Formula	Space group	System	Functional	Isotropic ⁷Li hyperfine coupling a [MHz]	Axial ⁷Li hyperfine coupling b (A∥ = a + 2b) [MHz]	Quadrupole coupling eQVzz/h of ⁷Li [MHz]	Field-gradient asymmetry η	Net spin on the atom (in its Voronoi cell) [electrons]	Net s spin on the atom (in its PAW sphere) [electrons]
wurtzite GaN	P63mc	Li on Ga's site next to Si on Ga's site, charge 0, spin 1/2, about Cs symmetry, nucleus: Li with 3 N at 1.95 to 2.02 Å, part of the defect, 2.47 Å from the atom with the most spin	HSE06	-5.92	2.43	-0.38	0.30	0.020	-0.001